When InNbO₄ (Cc) is calculated with DFT-r2SCAN, the total-energy difference E − E(ordered P2/c) is 61.95 meV/atom.
When InTaO₄ (C2) is calculated with DFT-PBEsol, the total-energy difference E − E(ordered P2/c) is 39.37 meV/atom.